{"compound": "MnFeCo3", "space_group": "R3m", "method": "r2SCAN", "E_f [eV per atom]": -0.1}
{"compound": "HgPtF6", "space_group": "R-3", "method": "HSE06", "calculated band gap [eV]": 3.2}